1. anation of [Fe(H$_{2}$O)$_{6}$]³⁺ by H$_{2}$NSO$_{3}$⁻ in aqueous medium to yield [Fe(H$_{2}$NSO$_{3}$)(H$_{2}$O)$_{5}$]²⁺ and H$_{2}$O, ligand, in any protonation state: sulfamate: r²SCAN-D4/SMD//B3LYP-D4 with 12 explicit outer waters (remark: the same calculation in ωB97M-V/SMD missed its lab check; the method's mean absolute error on like measurements is 1.9 log units) log10 of the complex formation constant at 25 °C -0.1
2. reaction Rh(MeCp)* + H* → Rh* + MeCpH* on Rh(111), MeCpH: 1-methylcyclopentadiene: harmonic transition-state theory on r²SCAN+rVV10//rev-vdW-DF2 (remark: the same calculation in rev-vdW-DF2 missed its lab check on barriers; the saddle is only one stage's, and another may be higher; DFT didn't follow the whole path; the slab's lower magnetic state isn't used) log10 of the forward rate constant in site⁻¹ s⁻¹ at 200 °C and unit coverages -0.2, log10 of the forward rate constant in site⁻¹ s⁻¹ at 300 °C and unit coverages 1.9, log10 of the forward rate constant in site⁻¹ s⁻¹ at 400 °C and unit coverages 3.3, log10 of the site-normalized backward rate constant in s⁻¹ at unit coverages, 300 °C 10.2
3. excess W atom in non-crystalline Ti$_{42}$C$_{17}$N$_{41}$, relaxed from the largest voids, mean over sites: PBEsol on r²SCAN geometries (remark: the same calculation in r2SCAN missed its lab check; a learned potential made the glass; the glass settled further at some sites; single hops understate the barrier to diffusion) E$_{m}$ of the easiest single hop 1.25 eV, solution energy at the easiest hop's saddle against bulk W 1.69 eV
4. diamond cubic Si in Fd-3m, O on Si's site, in its lowest form at each charge: DD-r²SCAN trap level E$_{t}$ − E$_{v}$ (0/+1) 0.03 eV, rate of change with pressure of E$_{T}$ − E$_{V}$ for the (+1/0) level -59 meV/GPa, pressure derivative of the (+1/0) level depth below the conduction-band minimum 42 meV/GPa; vs measured: Si (Fd-3m): defect level below the conduction band = 0.16 eV (for O, donor)